Simulation summary

The (100) surface of Y2Rh2Au (P4/mbm) (7.1 Å film) was studied in r²SCAN, where its mean distance to the nearest neighbour equals 2.710 Å, its distance between the film's outermost nuclei equals 5.820 Å and its shortest distance between two atoms equals 2.642 Å.
The (100) surface of IrNi (I41/amd) (5.4 Å film) was studied in r²SCAN, where its mean distance to the nearest neighbour equals 2.523 Å, its distance between the film's outermost nuclei equals 3.505 Å and its shortest distance between two atoms equals 2.520 Å.
The (11-20) face of HfTa2NbC4 (R3m, #160) (4.8 Å film) was studied in r²SCAN, where its mean distance to the nearest neighbour equals 2.169 Å, its distance between the film's outermost nuclei equals 3.198 Å and its shortest distance between two atoms equals 2.095 Å.
Within HSE, the (11-20) face of CsRbLa2O4 (P-6m2, #187) (5.6 Å film) is found to have a mean distance to the nearest neighbour of 2.414 Å, a distance between the film's outermost nuclei of 5.369 Å and a shortest distance between two atoms of 2.263 Å.
Within r²SCAN, the (100) surface of Ag3Zn4Al4 (P-1) (9.4 Å film) is found to have a mean distance to the nearest neighbour of 2.621 Å, a distance between the film's outermost nuclei of 8.255 Å and a shortest distance between two atoms of 2.582 Å.
Within r²SCAN, the (10-10) face of SrMgAu2Ga2 (P-3m1, #164) (11.6 Å film) is found to have a mean distance to the nearest neighbour of 2.730 Å, a distance between the film's outermost nuclei of 10.48 Å and a shortest distance between two atoms of 2.494 Å.
Within GGA-PBEsol, the (100) face of tritin tetroxide (Pbam, #55) (10.9 Å film) is found to have a mean distance to the nearest neighbour of 2.110 Å, a distance between the film's outermost nuclei of 9.274 Å and a shortest distance between two atoms of 2.050 Å.
Within r²SCAN, the (001) face of FeCo4Ni7 (P-1, #2) (12.0 Å film) is found to have a mean distance to the nearest neighbour of 2.420 Å, a distance between the film's outermost nuclei of 10.06 Å and a shortest distance between two atoms of 2.386 Å.
The (001) surface of TiVO4 (C2/m) (6.2 Å film) was studied in HSE, where its mean distance to the nearest neighbour equals 1.751 Å, its distance between the film's outermost nuclei equals 6.471 Å and its shortest distance between two atoms equals 1.550 Å.
The (100) surface of NiBi (Cmcm) (7.4 Å film) was studied in r²SCAN, where its mean distance to the nearest neighbour equals 2.589 Å, its distance between the film's outermost nuclei equals 5.605 Å and its shortest distance between two atoms equals 2.527 Å.
Within r²SCAN, the (100) face of YRh2Sn (I4/mmm, #139) (8.9 Å film) is found to have a mean distance to the nearest neighbour of 2.751 Å, a distance between the film's outermost nuclei of 7.182 Å and a shortest distance between two atoms of 2.671 Å.
Within r²SCAN, the (100) face of Ga2AlP3 (C2, #5) (17.3 Å film) is found to have a mean distance to the nearest neighbour of 2.347 Å, a distance between the film's outermost nuclei of 15.82 Å and a shortest distance between two atoms of 2.312 Å.
Within r²SCAN, the (100) face of NbMo2Al8 (C2/m, #12) (4.5 Å film) is found to have a mean distance to the nearest neighbour of 2.620 Å, a distance between the film's outermost nuclei of 3.768 Å and a shortest distance between two atoms of 2.363 Å.
Within r²SCAN, the (10-10) face of Mg2Cu3P (P63/mmc, #194) (12.9 Å film) is found to have a mean distance to the nearest neighbour of 2.525 Å, a distance between the film's outermost nuclei of 11.64 Å and a shortest distance between two atoms of 2.335 Å.
The (110) surface of ZrPdIn2 (P4/mmm) (4.5 Å film) was studied in r²SCAN, where its mean distance to the nearest neighbour equals 2.836 Å, its distance between the film's outermost nuclei equals 2.369 Å and its shortest distance between two atoms equals 2.776 Å.
A (101) film of CrAl4 (about 12 Å thick ({215} on the underlying tetragonal axes), with Ga for the outermost Al) was studied in GGA-PBEsol, where its mean distance to the nearest neighbour equals 2.606 Å, its height between the outermost atoms equals 11.48 Å and its distance from a replaced site to the nearest atom of the rest of the film equals 2.584 Å.
The (110) face of YZrZn2 (Fm-3m, #225) (7.2 Å film) was studied in r²SCAN, where its mean distance to the nearest neighbour equals 2.916 Å, its distance between the film's outermost nuclei equals 5.251 Å and its shortest distance between two atoms equals 2.889 Å.
Within r²SCAN, the (100) face of ThCr2Si2-type SrCo2Si2 (I4/mmm, #139) (5.8 Å film) is found to have a mean distance to the nearest neighbour of 2.378 Å, a distance between the film's outermost nuclei of 4.548 Å and a shortest distance between two atoms of 2.148 Å.
The (100) face of LaAu2ZnGa (I-4m2, #119) (4.3 Å film) was studied in r²SCAN, where its mean distance to the nearest neighbour equals 2.704 Å, its distance between the film's outermost nuclei equals 2.620 Å and its shortest distance between two atoms equals 2.585 Å.
A (100) film of Zr2Ge (about 10 Å thick, with Ti for the outermost Zr) was studied in GGA-PBEsol, where its mean distance to the nearest neighbour equals 2.738 Å, its height between the outermost atoms equals 7.849 Å and its distance from a replaced site to the nearest atom of the rest of the film equals 2.682 Å.
The (110) face of cobalt chromate (Cmcm, #63) (13.4 Å film) was studied in HSE, where its mean distance to the nearest neighbour equals 1.684 Å, its distance between the film's outermost nuclei equals 12.01 Å and its shortest distance between two atoms equals 1.591 Å.
Within r²SCAN+D3(BJ), a sheet of TaMoS3Se (Cm, #8) (2 layers) is found to have a mean distance to the nearest neighbour of 2.445 Å, a height between the outermost atoms of 9.389 Å and a mean spacing of the layers of 6.141 Å.
The (110) surface of Ba2EuReO6 (Fm-3m) (6.0 Å film) was studied in GGA-PBEsol (remark: not the ground state), where its mean distance to the nearest neighbour equals 2.090 Å, its distance between the film's outermost nuclei equals 4.803 Å and its shortest distance between two atoms equals 1.796 Å.
The (100) surface of La2Ni2In (P4/mbm) (7.5 Å film) was studied in r²SCAN, where its mean distance to the nearest neighbour equals 2.591 Å, its distance between the film's outermost nuclei equals 6.587 Å and its shortest distance between two atoms equals 2.443 Å.